First-principles data

| crystal | space group | method | volume [Å³ per atom] |
|---|---|---|---|
| In2BN2P | Imm2 | DFT (PBEsol) | 14 |